r2SCAN+rVV10 gives ZrAs2Se (P4mm) a layer strain upon isolation from the bulk of 0.0 %, a stacking period per layer in the parent crystal of 6.88 Å and a closest atomic contact between neighboring layers of 3.98 Å.